1. Cs4SiTe4 (#215): DFT-r2SCAN magnetization M 0.00 μ_B/atom
2. nickel phosphide Ni3P2 (#164), treated as non-magnetic: r2SCAN+rVV10 cell volume per atom 12.0 Å3/atom